Computed values

At the vdW-DF3-opt1 level, Hf_Ta in TiTaCo2Al4 intermetallic [P4mm, No. 99] (1 in 4) shows an average DOS within approximately ±0.4 eV of the Fermi level of 0.737 states/eV per atom.
At the r2SCAN level, copper iron aluminum oxide (Cu2FeAlO4) [P-3m1, No. 164] shows a magnetization M of 0.62 μB per atom.
According to HSE06, LiSbS [P2_1/m, No. 11] has an atomic volume of 23.4 Å3/atom.
At the PBEsol level, half-Heusler ScNiSb shows an atomic volume of 18.3 Å3/atom.
At the r²SCAN+SOC level, strontium gold germanide (SrAu2Ge2) [P4/nmm, No. 129] (remark: doubtful: it includes the strain energy of another functional's geometry) shows a formation energy per atom of -0.53 eV/atom.
At the PBEsol level, a (001)-oriented surface of ruthenium indium oxide (RuInO4) [P2/c, No. 13] (10.4 Å film) (remark: not the ground state; doubtful) shows a WF of 5.54 eV.
According to r2SCAN, a (10-10)-oriented surface of barium nickel germanide (BaNi2Ge) [P6_3/mmc, No. 194] (3.6 Å film) has a WF of 3.40 eV.
At the r²SCAN+D3(BJ)-ATM+SOC level, the (010) surface of HgZn2SSe2 [Imm2] (6.1 Å film) (remark: doubtful: it includes the strain energy of another functional's geometry) shows a surface energy γ of 0.50 J/m2.
At the PBEsol+SOC level, Cd_Sn in ilmenite ZnSnO3 (25% Cd) shows a total magnetic moment per cell of 1.997 μB, a maximum atom-resolved spin moment of 0.266 μB and a largest magnitude of the atomic orbital moment μ_L of 0.021 μB.
According to r2SCAN, Br_Si in hexagonal WSi2 [P6_222, No. 180] (1 in 18) has a calculated highest occupied to lowest unoccupied eigenvalue gap of 0.000 eV.
At the r2SCAN level, AgZnVO4 [I-4] shows a formation energy per atom of -1.79 eV/atom.
At the mBEEF level, barium aluminum germanide (Ba2Al7Ge) [P-4m2, No. 115] shows an average DOS within approximately ±0.4 eV of the Fermi level of 0.251 states/eV per atom.
At the TM level, manganese tungsten iron boride (Mn3WFe2B4) [Amm2, No. 38] (remark: doubtful: it includes the strain energy of another functional's geometry) shows a formation energy per atom of -0.46 eV/atom.
According to HSE12s, the (0001) surface of Pt6Ga8Si [R-3] (10.5 Å film) has a calculated band gap E_g of 0.00 eV.
According to mTASK, BaSiS3 [C2/m, No. 12] has an E_onset (α = 10 μm⁻¹) of 5.290 eV, a reflectivity at 589 nm of 11.32 %, a 589 nm refractive index of 2.014, an imaginary refractive index (589 nm) of 0.000, a 193 nm refractive index of 2.502 and an imaginary refractive index (193 nm) of 0.546.
At the r2SCAN level, Hg_Sb in CuSbSnS4 [Imma, No. 74] (1 in 4) shows an average DOS within approximately ±0.4 eV of the Fermi level of 0.222 states/eV per atom.